First-principles data

## ScBeP in I41md
r2SCAN results
bulk modulus: 123 GPa